Simulation summary

With r2SCAN, we obtain for a Ga atom (bonded to 4 O at 1.82 to 1.86 Å) in a-InGaZnO4 at a low density of 5.24 g/cm³ (quenched structure 4, no defects) (remark: such values missed their lab check; a learned potential made the glass) a ⁷¹Ga NMR quadrupolar coupling parameter C_Q of 16.8 MHz and an electric field gradient asymmetry parameter of 0.65.